First-principles data

Compound; Space group; Functional; Linear dichroism in Cl K-edge XAS [Mb]; Energy of the first Cl K-edge peak below the conduction band minimum (BSE) [eV]
Cs₂GeCl₆; Fm-3m; BSE on r2SCAN; 0.00; 2.2
Sb₃O₄Cl; P2/c; BSE on r2SCAN; 0.14; 0.2